Calculated properties

Compound & Symmetry & System & experiment & Functional & Remark & Surface formation energy [J m-2] \\
\hline
rock-salt barium monosulfide & Fm$\bar{3}$m & (110)-oriented surface, 13.7 Å slab & - & PBE & - & 0.65 \\
ordered AgCl$_{0.5}$Br$_{0.5}$ & R$\bar{3}$m & (11$\bar{2}$0)-oriented surface, 5.9 Å slab & - & PBEsol & - & 0.40 \\
rock-salt magnesium selenide & Fm$\bar{3}$m & (001)-oriented surface, 16.3 Å slab & - & LDA & doubtful: it includes the strain energy of another functional's geometry & 0.50 \\
rutile-type magnesium dihydride & - & (100)-oriented surface, 11.3 Å slab & - & r2SCAN+D3(BJ) & doubtful: it includes the strain energy of another functional's geometry & 0.79 \\
tetragonal BaFe2As2 & I4/mmm & (100) surface, 11.7 Å film & - & PBE & doubtful: it includes the strain energy of another functional's geometry & 1.24 \\
Co$_2$NiSiGe & P3m1 & (11$\bar{2}$0)-oriented surface, 5.7 Å slab & - & PET-OMat-S (machine-learned potential) & - & 1.68 \\
ThTi2O6 & C2/m & (010) surface, 7.6 Å film & - & LDA+U & doubtful: it includes the strain energy of another functional's geometry & 1.19 \\
scheelite-type rubidium pertechnetate & - & (001)-oriented surface, 9.8 Å slab & - & PBE & - & 0.18 \\
Cu & Fm-3m & (111) surface, 10.3 Å film & Cu (Fm-3m): mean surface energy = 1.6 J/m² (solid just below melting point, approximate) & PBE & doubtful: it includes the strain energy of another functional's geometry & 1.26 \\
Ag2CuAl & P3m1 & (11-20) surface, 4.2 Å film & - & PBEsol & - & 1.36 \\
TiAg$_2$BaS$_4$ & I222 & (010)-oriented surface, 10.5 Å slab & - & rev-vdW-DF2 & doubtful: it includes the strain energy of another functional's geometry & 0.40 \\
alpha-CTa$_2$ & - & (11$\bar{2}$0)-oriented surface, 6.2 Å slab & - & PBE & doubtful: it includes the strain energy of another functional's geometry & 3.56 \\
α-potassium acid fluoride & - & (100)-oriented surface, 5.5 Å slab & - & PBE & doubtful: it includes the strain energy of another functional's geometry & 0.26 \\
hexagonal zinc metatitanate & - & (11$\bar{2}$0)-oriented surface, 10.1 Å slab & - & rigid-ion Morse (force field) & - & 1.72 \\
SiC & Cm & (010) surface, 4.2 Å film & SiC (phase not stated): mean surface energy = 2.8 J/m² (ceramic) & PBE & - & 1.39 \\
vanadium aluminium carbide MAX phase & P6$_3$/mmc & (11$\bar{2}$0)-oriented surface, 4.3 Å slab & - & PET-OMat-S (machine-learned potential) & - & 2.71 \\
ordered Cd$_{0.25}$Hg$_{0.25}$Zn$_{0.5}$S & P3m1 & (11$\bar{2}$0)-oriented surface, 9.8 Å slab & - & r2SCAN & doubtful: it includes the strain energy of another functional's geometry & 0.32 \\
CdPbSSe & R3m & (11$\bar{2}$0)-oriented surface, 8.3 Å slab & - & r2SCAN+rVV10 & - & 0.41 \\
indium metal (In) & I4/mmm & (001)-oriented surface, 20.2 Å slab & In (I4/mmm): mean surface energy = 0.63 J/m² (generally measured just below the melting point) & WC & doubtful: it includes the strain energy of another functional's geometry & 0.49 \\
Zr3CN2 & P-3m1 & (10-10) surface, 8.5 Å film & - & PBEsol & - & 2.94 \\
orthorhombic zinc monoantimonide & Pbca & (010)-oriented surface, 11.5 Å slab & - & PBEsol & - & 0.44 \\
Ta & Im-3m & (110) surface, 18.6 Å film & Ta (Im-3m): mean surface energy = 2.5 J/m² (solid-vapor, at the melting point) & PET-MAD-S 1.6 (machine-learned potential) & - & 2.51 \\
ordered Cd$_{0.5}$Hg$_{0.5}$S$_{0.5}$Se$_{0.5}$ & P3m1 & (11$\bar{2}$0)-oriented surface, 6.5 Å slab & - & PET-OMAD-S (machine-learned potential) & - & 0.26 \\
molybdenum tetraboride (MoB$_4$) & Immm & (110)-oriented surface, 7.6 Å slab & - & PET-OMAD-S (machine-learned potential) & - & 2.29 \\